First-principles data

Calculations on MgHg2STe2 (11-20) in P3m1, no. 156 (film 6.7 angstroms in thickness) with PBEsol+D3(BJ) (remark: doubtful: it includes the strain energy of another functional's geometry) yield a surface energy of 0.5 J m-2.